First-principles data

1. Ac₃O₄(21̄1̄2) surface (P3̄1m, no. 162): DFT-r2SCAN E_surf 0.6 J/m2
2. Ta₅Ni₁₃Pd₂ (Pmmn, no. 59): DFT-r2SCAN bulk modulus B_0 239 GPa
3. PbNb₂O₆(001) surface (C2/c, no. 15): DFT-r2SCAN E_surf 0.7 J/m2
4. ilmenite CdTiO₃ (R3̄, no. 148): DFT-r2SCAN energy gain on self-trapping of an excess electron 0.23 eV, electron polaron level below the CBM 0.83 eV